Simulation summary

At the HSE06 level, LiRhZnSn (#216) shows a calculated energy gap of 0.00 eV.
At the HSE06 level, Cs3TiS3 (#2) shows a calculated energy gap of 1.29 eV.
At the HSE06 level, CaSc7V7O28(SO4) (#8) shows a calculated energy gap of 4.37 eV.
According to HSE06, Li2ZnSiTe2Se2 (Pc) has a calculated energy gap of 2.44 eV.